First-principles data

Crystal & Symmetry & Case & Theory & Remark & Net moment [μB per atom] & experiment \\
\hline
hexagonal AuCoAs & P-62m, No. 189 & 2.5 GPa & DFT (PBE) & - & 0.32 & - \\
tetragonal Mn3Ag2Cu5 & P4/mmm, No. 123 & with the lattice vectors of Mn3Ag2Zn5 & rSCAN & - & 1.17 & - \\
spinel HgCr2S4 & - & - & DFT (PBEsol) & - & 0.85 & saturation moment per atom 0.78 μB (spinel, in a saturating field, metamagnetic, spiral order in zero field) \\
tetragonal BaFe2ZrO6 & P4/mmm, No. 123 & - & DFT (PBEsol) & - & 0.50 & - \\
Co4N & Pm-3m & - & DFT (PBEsol) & - & 1.23 & - \\
hexagonal Co2Si & P6_3/mmc, No. 194 & with the lattice vectors of Pd2Si & DFT-LDA & - & 0.53 & - \\
cubic RuCo2Al & Fm-3m, No. 225 & - & DFT (PBEsol) & - & 1.01 & - \\
rhombohedral CoAl2B6 & R-3m, No. 166 & - & DFT (r2SCAN) & not the ground state & 0.25 & - \\
monoclinic IrMn & C2/m, No. 12 & (001) in-plane biaxial strain of +1.5% & DFT (PBEsol) & - & 0.00 & - \\
rhombohedral InVO3 & R3c, No. 161 & -3.6% axial strain in the [0001] direction & WC & - & 0.39 & - \\
monoclinic ordered K0.5Na0.5CrSe2 & C2/m, No. 12 & ferromagnetic & optB86b-vdW+U & - & 0.75 & - \\
Mn2Fe2N & Pmma & - & DFT (PBEsol) & doubtful & 0.74 & - \\
hexagonal ordered MnSe0.5Te0.5 & P-6m2, No. 187 & (0001) in-plane biaxial strain of +1.6% & DFT (PBE) & - & 0.00 & - \\
monoclinic Co4NiPtCu2 & P2/m, No. 10 & - & DFT-LDA & - & 0.87 & - \\
trigonal MnGeN2 & P3m1, No. 156 & (0001) in-plane biaxial strain of -2% & DFT (PBE) & not the ground state; doubtful & 0.55 & - \\
trigonal CrSSe & P3m1, No. 156 & - & DFT (PBEsol) & - & 0.72 & - \\